Computed values

Task: estimate the GGA-PBEsol result for substitutional Cu on Ni sites at the Σ11 (113)[1-10] symmetric tilt grain boundary of fluorite-type NiSi2 (1 solute atom per 0.72 nm²) (remark: not checked against measurements).
Answer: minimum segregation energy over all sites, relative to a substitutional site in bulk NiSi2 (negative if bound) -0.47 eV